{"compound": "strained Si(001)-2x1:H (−3.0% in-plane, negative for compression)", "system": "reaction H* + H* → H2(g) (recombinative desorption; both atoms leave one Si atom) with both atoms from the first of two neighbouring top atoms that aren't dimerised (SiH-H and SiH-H), 2.22 nm² supercell", "method": "transition-state theory on HSE06-D3(BJ)//r2SCAN+rVV10", "remark": "r2SCAN+rVV10 missed its lab check on barriers", "decadic logarithm of the kinetic constant for passing over the barrier, k in s⁻¹, at 400 °C": 0.0, "decadic logarithm of the kinetic constant for passing over the barrier, k in s⁻¹, at 600 °C": 3.4, "decadic logarithm of the kinetic constant for passing over the barrier, k in s⁻¹, at 800 °C": 5.6, "decadic logarithm of the kinetic constant for passing over the barrier, k in s⁻¹, at 1000 °C": 7.1}